First-principles data

gas-phase ion-pair formation e⁻ + Me2SO → CH3SO⁻ + CH3⁺ + e⁻, parent molecule: dimethyl sulfoxide
functional: B2GP-PLYP-D3(BJ)//ωB97X-D3(BJ)
remark: not checked against measurements
thermochemical threshold energy at 0 K: 10.98 eV

Rh3Se8 (space group R-3)
functional: DFT (r2SCAN)
lattice constant a (hexagonal axes): 8.567 Å
lattice constant c (hexagonal axes): 10.302 Å

CH<sub>3</sub>C(CH)(CH<sub>3</sub>)NH<sub>2</sub>* → CH<sub>3</sub>C(C)(CH<sub>3</sub>)NH<sub>2</sub>* + H* on Ir(111)
functional: harmonic transition-state theory on rev-vdW-DF2
remark: this method missed its lab check on barriers
log10 of the forward rate constant in s⁻¹ (200 °C): 9.4
log10 of the forward rate constant in s⁻¹ (300 °C): 10.1
log10 of the forward rate constant in s⁻¹ (400 °C): 10.6
log10 of the backward rate constant in s⁻¹ (300 °C, per site at unit coverages): 7.5

aqueous cleavage of the Si-N bond of Si(OSi(OH)3)(OH)2-NHSiH3 (a cluster model of nitride with silica on it) by HF2⁻, 3 further explicit waters, etchant at 1 mol/L, associative path
functional: ωB97M-V/SMD//B3LYP-D4
remark: this method missed its lab check; the change with temperature is unreliable; ωB97M-V's Si-N barriers are far below those from measured etch rates
Gibbs energy barrier at 80 °C (largest rise from the reactants or any minimum reached first): 52.5 kJ/mol
log10 of the Eyring rate per bond in s⁻¹ (80 °C, 1 mol/L of etchant): 5.1

hydroxylated monoclinic HfO<sub>2</sub>(-111) surface (2.3 terminal OH/nm², 2.3 bridging OH/nm²), surface Hf atom (bonded to 6 O, and to O of the adsorbate; 1.6 Å below the adsorbate-free surface's top heavy atom; one of 2 alike) beside the adsorbed product of the step O-H* + Ti(OiPr)4 → O-Ti(OiPr)3* + iPrOH, coverage 0.76 per nm²
functional: r²SCAN ΔSCF on r²SCAN+rVV10 geometries
remark: its lab check passed, but had no case like this; its calibration, in a metal, may not carry over; the product may have lower forms; less sure for a transition metal in a compound
core-level Hf 4f7/2 binding energy (from the vacuum level of the adsorbate-free surface, calibrated to one measured line): 21.44 eV

gaseous SiMe2(OMe)2⁺, doublet, cation of: dimethoxydimethylsilane
functional: ωB97X-D3(BJ)
shortest Si-C distance (center to ligand): 1.837 Å
longest Si-C distance (center to ligand): 2.152 Å
Si-O distance (center to ligand): 1.589 Å
C-Si-C angle: 101 degrees
smallest C-Si-O angle: 99 degrees
largest C-Si-O angle: 121 degrees

I atom transfer from adsorbed MoOI<sub>4</sub> to the Si-terminated Mo<sub>3</sub>Si(110) surface, leaving MoOI<sub>3</sub>*
functional: r²SCAN+rVV10//rev-vdW-DF2
remark: this method puts whole depositions too far uphill
reaction energy (each species adsorbed separately): -1.06 eV

AlN(10-10)-supported Ag_2 cluster (bare support), lowest form found, unreacted with the surface
functional: HSE06+D3(BJ)//r²SCAN+rVV10
remark: the same calculation in r2SCAN+rVV10 missed its lab check
binding energy per atom against isolated adatoms (positive if bound): 0.61 eV
energy to detach one atom as an isolated adatom: 1.21 eV
binding energy per atom against free atoms (positive if bound): 2.17 eV

zinc oxide (ZnO), Mo<sub>Zn</sub> defect
functional: r²SCAN with HSE06 band edges
remark: a further charge may be stable
highest stable charge: 4 e
lowest stable charge: 1 e

MoSe<sub>2</sub>(bottom)/MoSe<sub>2</sub>(middle)/WSe<sub>2</sub>(top) trilayer in AbA CaC AcA registry, sites lettered from the bottom, anions in capitals, strained to a common lattice
functional: HSE06 on r²SCAN+rVV10 geometries
remark: not checked against measurements
valence band maximum relative to the vacuum above (at Γ): -5.408 eV
share of the valence band maximum on layer 1 from the bottom: 16 %
share of the valence band maximum on layer 2 from the bottom: 52 %
share of the valence band maximum on layer 3 from the bottom: 32 %
conduction band minimum relative to the vacuum above (at K): -3.782 eV
share of the conduction band minimum on layer 1 from the bottom: 0.00 %

Mo(NtBu)2(NMe2)2 adsorbed on Si(100)-(2×1), with one Cl on each dimer atom, coverage 0.42 per nm², intact
functional: r²SCAN+rVV10
remark: the gap nearly closes, so it's sensitive to the cell and method
shortest nonbonded distance from adsorbate H to surface Cl: 2.89 Å

ytterbium-doped ZrO<sub>2</sub>, antipolar orthorhombic phase (Pbca), 18.8% of cation sites doped, 4.69% of oxygen sites vacant as compensation, stress-free, one quasi-random Zr26Yb6O61 cell
functional: DFT (PBEsol)
remark: not checked against measurements; a more distorted form of the stress-free antipolar phase is lower
shortest edge of the pseudocubic cell: 5.111 Å
middle edge of the pseudocubic cell: 5.116 Å
longest edge of the pseudocubic cell: 5.218 Å

reaction of adsorbed cyclo[C(CHC)CHCHCHCH] with adsorbed O to adsorbed cyclo[C(CC)CHCHCHCH] and OH on Mo(110)
functional: harmonic transition-state theory on optB88-vdW//rev-vdW-DF2
remark: the same calculation in rev-vdW-DF2 missed its lab check on barriers
log10 of the forward rate constant in s⁻¹ (200 °C, per site at unit coverages): -6.1
log10 of the forward rate constant in s⁻¹ (300 °C, per site at unit coverages): -2.7
log10 of the forward rate constant in s⁻¹ (400 °C, per site at unit coverages): -0.2
log10 of the backward rate constant in s⁻¹ (300 °C, per site at unit coverages): 5.6

intermediate in the aqueous cleavage of the Si-C bond of Si(OH)3-CH2NH2 (a cluster model of a low-k film, as made or after a plasma) by water, 3 further explicit waters, in pure water, associative path; at this point: adduct
functional: ωB97M-V/SMD//B3LYP-D4
Si-C Wiberg bond order (bond to the leaving group): 0.68
intrinsic atomic orbital charge on the central Si: 1.77 e
intrinsic atomic orbital charge on the leaving C: -0.58 e

amorphous In-Ga oxide (In:Ga = 2:1), O atom (bonded to 1 In and 2 Ga; 3.05 Å from the defect) at an O vacancy (charge +2; the missing O was bonded to 3 In and 1 Ga; nearest metals In at 2.1 Å, Ga at 2.1 Å, In at 2.4 Å, In at 2.7 Å and Ga at 3.1 Å)
functional: LAK on r²SCAN geometries
remark: such values missed their lab check; a learned potential made the glass
quadrupole coupling C_Q of ¹⁷O: 3.69 MHz

gas-phase reaction Hf(CH3O)(MeCp)2(CH3) → Hf(CH3O)(MeCp)2 + CH3
functional: RPBE//PBE0-D3(BJ)
remark: not checked against measurements
reaction enthalpy at 298 K: 222.3 kJ/mol